We ran LDA on Pca2₁ HfO2 with In on 6.25% and Ta on 6.25% of the cation sites (fully relaxed, single Hf28In2Ta2O64 SQS) (remark: not checked against measurements) and found that its arithmetic mean of the Voigt and Reuss bulk moduli is 232 GPa and its Hill average of the shear modulus, μ_H is 116 GPa.
We ran r2SCAN+rVV10 on the polar Pca2₁ phase of Hf0.25Zr0.75O2 with 6.25 cat.% Sc and compensating vacancies on 1.56% of O sites (fully relaxed, single Zr23Hf7Sc2O63 SQS) (remark: not checked against measurements) and found that its arithmetic mean of the Voigt and Reuss bulk moduli is 213 GPa and its Hill average of the shear modulus, μ_H is 105 GPa.